First-principles data

Ca$_2$La$_4$In$_2$SO in I4/mmm / DFT (PBEsol) (remark: doubtful: the cell and its end members may not have kept one structure) / enthalpy of mixing ΔH$_{mix}$ from the P4/mmm end members CaLa$_2$InO and CaLa$_2$InS: -4.490 meV/atom